Simulation summary

Crystal	Symmetry	Theory	Result
NH4In4I5	P-4	r²SCAN	pressure coefficient of the mean refractive index 144.20 10⁻³ per GPa; stress-optical constant C_max 220.41 per TPa; maximum acousto-optic figure of merit M2 for longitudinal waves 1018.55 10⁻¹⁵ s³/kg; Brillouin figure (n⁷p²/ρv)_max 4682.4 10⁻⁹ m² s/kg
Cs2HgSiTe4	C2	r²SCAN+rVV10	pressure coefficient of the mean refractive index 140.92 10⁻³ per GPa; stress-optical constant C_max 102.49 per TPa; maximum acousto-optic figure of merit M2 for longitudinal waves 860.40 10⁻¹⁵ s³/kg; Brillouin figure (n⁷p²/ρv)_max 4373 10⁻⁹ m² s/kg
chalcopyrite LiGaTe2	I-42d	r²SCAN+rVV10	pressure coefficient of the mean refractive index 12.46 10⁻³ per GPa; stress-optical constant C_max 47.55 per TPa; maximum acousto-optic figure of merit M2 for longitudinal waves 11.70 10⁻¹⁵ s³/kg; Brillouin figure (n⁷p²/ρv)_max 283.3 10⁻⁹ m² s/kg
HgV2O6	C2/m	r²SCAN+D4	pressure coefficient of the mean refractive index 46.44 10⁻³ per GPa; stress-optical constant C_max 41.4 per TPa; maximum acousto-optic figure of merit M2 for longitudinal waves 231.16 10⁻¹⁵ s³/kg; Brillouin figure (n⁷p²/ρv)_max 2720.8 10⁻⁹ m² s/kg
Si3As4O12	P1	r²SCAN+rVV10	pressure coefficient of the mean refractive index 23.21 10⁻³ per GPa; stress-optical constant C_max 14 per TPa; maximum acousto-optic figure of merit M2 for longitudinal waves 24.62 10⁻¹⁵ s³/kg; Brillouin figure (n⁷p²/ρv)_max 388.5 10⁻⁹ m² s/kg
Na2S3	Cmc21	r²SCAN+rVV10	pressure coefficient of the mean refractive index 46.32 10⁻³ per GPa; stress-optical constant C_max 57.8 per TPa; maximum acousto-optic figure of merit M2 for longitudinal waves 88.39 10⁻¹⁵ s³/kg; Brillouin figure (n⁷p²/ρv)_max 3536.9 10⁻⁹ m² s/kg
Zn4Be3Ge3O13	P-43n	r²SCAN	pressure coefficient of the mean refractive index -0.62 10⁻³ per GPa; stress-optical constant C_max 5.44 per TPa; maximum acousto-optic figure of merit M2 for longitudinal waves 0.55 10⁻¹⁵ s³/kg; Brillouin figure (n⁷p²/ρv)_max 1.7 10⁻⁹ m² s/kg
Cs4Te3S3	P1	r²SCAN	pressure coefficient of the mean refractive index 131.64 10⁻³ per GPa; stress-optical constant C_max 168.11 per TPa; maximum acousto-optic figure of merit M2 for longitudinal waves 1250.46 10⁻¹⁵ s³/kg; Brillouin figure (n⁷p²/ρv)_max 6608.9 10⁻⁹ m² s/kg
Si3B4O12	P1	r²SCAN+rVV10	pressure coefficient of the mean refractive index 21.12 10⁻³ per GPa; maximum acousto-optic figure of merit M2 for longitudinal waves 14.53 10⁻¹⁵ s³/kg; Brillouin figure (n⁷p²/ρv)_max 217 10⁻⁹ m² s/kg
PbIn2S4	Pnma	r²SCAN+rVV10	pressure coefficient of the mean refractive index 14.44 10⁻³ per GPa; stress-optical constant C_max 67.25 per TPa; maximum acousto-optic figure of merit M2 for longitudinal waves 130.62 10⁻¹⁵ s³/kg; Brillouin figure (n⁷p²/ρv)_max 277 10⁻⁹ m² s/kg
InSe	Pnma	r²SCAN+rVV10	pressure coefficient of the mean refractive index 51.67 10⁻³ per GPa; stress-optical constant C_max 26.67 per TPa; maximum acousto-optic figure of merit M2 for longitudinal waves 169.10 10⁻¹⁵ s³/kg; Brillouin figure (n⁷p²/ρv)_max 2920.3 10⁻⁹ m² s/kg
Ba2Sr2AsPH2	P21	r²SCAN+rVV10	pressure coefficient of the mean refractive index 25.92 10⁻³ per GPa; stress-optical constant C_max 18.92 per TPa; maximum acousto-optic figure of merit M2 for longitudinal waves 48.89 10⁻¹⁵ s³/kg; Brillouin figure (n⁷p²/ρv)_max 1270 10⁻⁹ m² s/kg
Fr4SF2	Cmmm	r²SCAN+rVV10	pressure coefficient of the mean refractive index 31.73 10⁻³ per GPa; stress-optical constant C_max 53.97 per TPa; maximum acousto-optic figure of merit M2 for longitudinal waves 104.95 10⁻¹⁵ s³/kg; Brillouin figure (n⁷p²/ρv)_max 734 10⁻⁹ m² s/kg
Sr3Al2P4	C2/c	r²SCAN+rVV10	pressure coefficient of the mean refractive index 8.55 10⁻³ per GPa; stress-optical constant C_max 18.8 per TPa; maximum acousto-optic figure of merit M2 for longitudinal waves 9.48 10⁻¹⁵ s³/kg; Brillouin figure (n⁷p²/ρv)_max 627 10⁻⁹ m² s/kg
Bi2O3	Pbca	r²SCAN+rVV10	pressure coefficient of the mean refractive index 44.51 10⁻³ per GPa; stress-optical constant C_max 18.14 per TPa; maximum acousto-optic figure of merit M2 for longitudinal waves 127.50 10⁻¹⁵ s³/kg; Brillouin figure (n⁷p²/ρv)_max 994.8 10⁻⁹ m² s/kg
K2SnCl2F2	Pnma	r²SCAN+rVV10	pressure coefficient of the mean refractive index 25.34 10⁻³ per GPa; stress-optical constant C_max 5.60 per TPa; maximum acousto-optic figure of merit M2 for longitudinal waves 18.26 10⁻¹⁵ s³/kg; Brillouin figure (n⁷p²/ρv)_max 256.3 10⁻⁹ m² s/kg
AgNbO3	R3c	r²SCAN+rVV10	pressure coefficient of the mean refractive index 9.74 10⁻³ per GPa; stress-optical constant C_max 93.32 per TPa; maximum acousto-optic figure of merit M2 for longitudinal waves 21.20 10⁻¹⁵ s³/kg; Brillouin figure (n⁷p²/ρv)_max 1598 10⁻⁹ m² s/kg
RbGeH3	R3m	r²SCAN+rVV10	pressure coefficient of the mean refractive index 108.36 10⁻³ per GPa; maximum acousto-optic figure of merit M2 for longitudinal waves 323.47 10⁻¹⁵ s³/kg; Brillouin figure (n⁷p²/ρv)_max 3223.9 10⁻⁹ m² s/kg
Tl4PbTeBr8	I-4	r²SCAN+rVV10	pressure coefficient of the mean refractive index 60.28 10⁻³ per GPa; stress-optical constant C_max 53.46 per TPa; maximum acousto-optic figure of merit M2 for longitudinal waves 223.23 10⁻¹⁵ s³/kg; Brillouin figure (n⁷p²/ρv)_max 1633 10⁻⁹ m² s/kg
ZnCN2	I-4m2	r²SCAN+rVV10	pressure coefficient of the mean refractive index 4.85 10⁻³ per GPa; stress-optical constant C_max 64.9 per TPa; maximum acousto-optic figure of merit M2 for longitudinal waves 3.15 10⁻¹⁵ s³/kg; Brillouin figure (n⁷p²/ρv)_max 237.6 10⁻⁹ m² s/kg
CsYO2	R-3m	r²SCAN+rVV10	pressure coefficient of the mean refractive index 3.42 10⁻³ per GPa; stress-optical constant C_max 3.91 per TPa; maximum acousto-optic figure of merit M2 for longitudinal waves 1.49 10⁻¹⁵ s³/kg; Brillouin figure (n⁷p²/ρv)_max 69.0 10⁻⁹ m² s/kg
YAsO3	P21/c	r²SCAN+rVV10	pressure coefficient of the mean refractive index 4.95 10⁻³ per GPa; stress-optical constant C_max 7.65 per TPa; maximum acousto-optic figure of merit M2 for longitudinal waves 3.49 10⁻¹⁵ s³/kg; Brillouin figure (n⁷p²/ρv)_max 255 10⁻⁹ m² s/kg
Cs2TlP7	Cc	r²SCAN+rVV10	pressure coefficient of the mean refractive index 146.77 10⁻³ per GPa; stress-optical constant C_max 161.2 per TPa; maximum acousto-optic figure of merit M2 for longitudinal waves 628.45 10⁻¹⁵ s³/kg; Brillouin figure (n⁷p²/ρv)_max 3873.2 10⁻⁹ m² s/kg
K3InP2	Ibam	r²SCAN+rVV10	pressure coefficient of the mean refractive index -16.82 10⁻³ per GPa; stress-optical constant C_max 30.48 per TPa; maximum acousto-optic figure of merit M2 for longitudinal waves 26.40 10⁻¹⁵ s³/kg; Brillouin figure (n⁷p²/ρv)_max 100.1 10⁻⁹ m² s/kg